Computed values

Ba6Ta5O18 [R-3m]; r²SCAN; magnetic moment: 0.00 μB per atom
TcSn15Ge8Si7Te [P1]; r²SCAN; magnetic moment: 0.00 μB per atom
Mn4Ni9Hg6 [P4/m]; r²SCAN; magnetic moment: 1.06 μB per atom
ordered Mg0.5Zn0.5Ru4 [P2/m]; r²SCAN; magnetic moment: 0.00 μB per atom
MgGaAlSnN4 [I-4]; r²SCAN; magnetic moment: 0.00 μB per atom
Ba2H3(OH) [P21/m]; r2SCAN+rVV10; magnetic moment: 0.00 μB per atom
Y3Th5Co5Si9 [Amm2]; r²SCAN (remark: the magnetic order is undecided); magnetic moment: 0.04 μB per atom
Fe3Pd5Al [C2]; r²SCAN; magnetic moment: 1.15 μB per atom
RbKU2O6 [Fm-3m]; r²SCAN; magnetic moment: 0.00 μB per atom
Cd2Zn3Se3S2 [Cmc21]; r²SCAN; magnetic moment: 0.00 μB per atom
NiCu2 [Immm]; r²SCAN; magnetic moment: 0.00 μB per atom
Tl2Ba2O3 [R-3m]; r2SCAN+rVV10; magnetic moment: 0.00 μB per atom
LiCd11Zn11BO24 [P1]; B3LYP; magnetic moment: 0.00 μB per atom
NiAl2O4 [Imma]; r²SCAN; magnetic moment: 0.00 μB per atom
Cs7SbTe2 [P2/m]; r2SCAN+rVV10; magnetic moment: 0.00 μB per atom
Mo5O2S8 [Cmcm]; r²SCAN; magnetic moment: 0.00 μB per atom